Calculated properties

Task: estimate the r2SCAN+U result for Fe5V4O15 (C2/c).
Answer: ΔEf -2.03 eV per atom

Task: estimate the r2SCAN+rVV10 result for Ti2SiS5 (C2/m).
Answer: mean atomic volume 19.0 Å³ per atom

Task: estimate the r²SCAN result for SnGeC (P-3m1).
Answer: net magnetization 0.00 Bohr magnetons per atom

Task: estimate the r2SCAN+rVV10 result for FeCN4H7S (P-1).
Answer: mean atomic volume 10.2 Å³ per atom